compound  system  functional  remark  smallest-magnitude principal value of the ⁹³Nb hyperfine tensor [MHz]  principal component of A(⁹³Nb) with the second-largest absolute value [MHz]  largest-magnitude ⁹³Nb A-tensor eigenvalue [MHz]  core-polarisation (CP) term in the isotropic HFCC of niobium-93 [MHz]
monoclinic zirconium oxide  Nb substitutional on Zr paired with a Ge substitutional on Zr (Nb_Zr–Ge_Zr), charge -2, spin 1/2, about C1 symmetry, nucleus: Nb with 7 O at 2.00 to 2.28 Å, part of the defect and with the most spin  DFT-HSE06  transition-metal guests' couplings missed their lab check; much of the isotropic part may be the PAW potential's error; the PAW potential put a test molecule's isotropic part far off; the orbital term is left out, and may be large  -82.4  -236  -447  -48.4